DFT results

Co1 Cu3 (space group Pm-3m), (111) surface plane, 6.1-Å-thick slab
functional: DFT-PBE
average DOS within approximately ±0.2 eV of the Fermi level: 1.041 states/eV per atom
spin polarization near EF: -71.56 %
largest local magnetic moment (spin contribution): 1.417 μ_B

YLiSi (space group P-62m)
functional: optB88-vdW
remark: doubtful
average DOS within approximately ±0.2 eV of the Fermi level: 0.088 states/eV per atom